{"compound": "adsorbate-free TiN(100) paired with non-crystalline SiO2 bearing 4.1 OH per square nanometre", "system": "initial uptake of tricarbonyl(trimethylenemethane)ruthenium after the inhibitor trimethoxy(propyl)silane (100 Pa; a layer with a one-molecule gap in each cell wherever it stays), at 10 Pa precursor", "method": "transition-state theory on r²SCAN+rVV10 (no better than guessing on published processes)", "remark": "this method missed its lab check on sticking probabilities; first steps on ideal surfaces, not a film's selectivity; one patch of a glass that a learned potential made; the limits are for a further step that takes 1 s or no time; the reference surface relaxed to a lower form; the slab has a lower form; this approach missed its lab check on selectivity", "lower limit of log10 of the uptake rate on TiN(100) over that on SiO2 (250 °C)": 3.7, "lower limit of log10 of the uptake rate on TiN(100) over that on SiO2 (350 °C)": 1.2, "upper limit of log10 of the uptake rate on TiN(100) over that on SiO2 (250 °C)": 8.7, "upper limit of log10 of the uptake rate on TiN(100) over that on SiO2 (350 °C)": 10.1}